Computed values

Formula, Space group, Theory, Remark, Mixing enthalpy with respect to R-3m ScAlN2 and R-3m GaAlN2 [meV/atom]
Sc2GaAl3N6, C2/m, WC, doubtful: it includes the strain energy of another functional's geometry, 4.880